{"compound": "Ag2CoGeO4", "space_group": "P-3m1", "system": "+2% biaxial strain in the (10-10) plane", "method": "PBE+D3(BJ)", "DOS within ~0.2 eV of EF [states/eV per atom]": 0.318, "total energy per atom referenced to zero strain [meV atom⁻¹]": 4.452, "half-trace of the in-plane stress tensor (compression negative) [GPa]": 2.892}
{"compound": "B2 MgSc", "method": "PBE", "DOS within ~0.2 eV of EF [states/eV per atom]": 1.239, "Fermi-surface average of vF [10⁵ m/s]": 3.197}
{"compound": "NiSbTi", "space_group": "F-43m", "system": "on the lattice of NiMnSb", "method": "AM05", "DOS within ~0.2 eV of EF [states/eV per atom]": 1.172, "Fermi-surface average of vF [10⁵ m/s]": 2.386, "highest spin moment of any atom [Bohr magnetons]": 0.000}
{"compound": "NiPdSi2", "space_group": "Pmn21", "system": "-3% biaxial strain in the (100) plane, other dimensions held", "method": "PBE", "DOS within ~0.2 eV of EF [states/eV per atom]": 0.234, "total energy per atom referenced to zero strain [meV atom⁻¹]": 28.71, "half-trace of the in-plane stress tensor (compression negative) [GPa]": -11.85}
{"compound": "AsMn2P2", "space_group": "P63/mmc", "method": "rev-vdW-DF2", "DOS within ~0.2 eV of EF [states/eV per atom]": 0.732}
{"compound": "Hf2Ti2CN3", "space_group": "R3m", "method": "PBE", "DOS within ~0.2 eV of EF [states/eV per atom]": 0.364}
{"compound": "Co3Fe", "space_group": "P4/mmm", "system": "+2% biaxial strain in the (001) plane, other dimensions held", "method": "PBEsol", "DOS within ~0.2 eV of EF [states/eV per atom]": 1.076, "Fermi-surface average of vF [10⁵ m/s]": 3.216, "DOS spin polarization near EF [%]": -65.16, "highest spin moment of any atom [Bohr magnetons]": 2.540, "total energy per atom referenced to zero strain [meV atom⁻¹]": 12.26, "half-trace of the in-plane stress tensor (compression negative) [GPa]": 8.784}
{"compound": "Co3FeNi3Pt", "space_group": "P4mm", "method": "AM05", "DOS within ~0.2 eV of EF [states/eV per atom]": 1.016, "DOS spin polarization near EF [%]": -60.16, "highest spin moment of any atom [Bohr magnetons]": 2.701}
{"compound": "ordered Si0.5Sn0.5", "space_group": "P3m1", "method": "r2SCAN", "DOS within ~0.2 eV of EF [states/eV per atom]": 0.148}
{"compound": "Ag2Cl3", "space_group": "R-3c", "method": "GFN1-xTB (tight binding)", "DOS within ~0.2 eV of EF [states/eV per atom]": 1.183}
{"compound": "face-centered cubic Ta", "method": "r2SCAN", "DOS within ~0.2 eV of EF [states/eV per atom]": 1.183, "Fermi-surface average of vF [10⁵ m/s]": 5.549}
{"compound": "A15 AuV3", "method": "r2SCAN", "DOS within ~0.2 eV of EF [states/eV per atom]": 1.604}